| crystal | symmetry | theory | result |
|---|---|---|---|
| hexagonal CaCu2Ga3 | P6/mmm | r2SCAN | electronic density of states near the Fermi level (within about 0.4 eV) 0.242 states/eV per atom |
| triclinic Ba2Ga2Al2Se5S3 | P1 | r2SCAN | E_f -1.46 eV per atom |